Q: What does r²SCAN give for a Σ7 (321)[-111] symmetric tilt boundary in fcc Al doped substitutionally with Ga (1 Ga per 0.30 nm² of GB, tension ⊥ GB, 0 K, fixed lateral cell, 52-site bicrystal, min. lateral size 4.9 Å, GB–GB distance 14 Å, ε = 0 at the clean bicrystal's length) (remark: a rearranged structure's, as its atoms slid first)?
A: The distance between the Al-Ga neighbours that the load stretches most (at the highest stress) is 4.53 Å, the radius of the largest void, to the nearest nucleus (at the highest stress) is 2.6 Å and the largest lateral slip between neighbouring atoms (at the highest stress) is 1.7 Å.